Sn2AuAgSe4 (#42), 119Sn nuclear gamma resonance (NGR) spectrum by r2SCAN+rVV10 -> δ(Sn) relative to CaSnO3 or SnO2 2.60 mm/s, Mössbauer quadrupole splitting of tin 0.44 mm/s, V_zz(Sn) -4.67 ×10²¹ V/m², η of the EFG at Sn 0.95
Sc6InSn (P4/mmm), 119Sn Mössbauer spectrum by DFT (r2SCAN) -> δ(Sn) relative to CaSnO3 or SnO2 1.58 mm/s, Mössbauer quadrupole splitting of tin 0.04 mm/s, V_zz(Sn) -0.48 ×10²¹ V/m², η of the EFG at Sn 0.00
SnInSc4C2 (#187), 119Sn nuclear gamma resonance (NGR) spectrum by DFT (r2SCAN) -> δ(Sn) relative to CaSnO3 or SnO2 2.23 mm/s, Mössbauer quadrupole splitting of tin 3.10 mm/s, V_zz(Sn) -37.4 ×10²¹ V/m², η of the EFG at Sn 0.00
SnCuLiO4 (#12), 119Sn nuclear gamma resonance (NGR) spectrum by DFT (r2SCAN) -> δ(Sn) relative to CaSnO3 or SnO2 0.27 mm/s, Mössbauer quadrupole splitting of tin 1.03 mm/s, V_zz(Sn) -11.7 ×10²¹ V/m², η of the EFG at Sn 0.62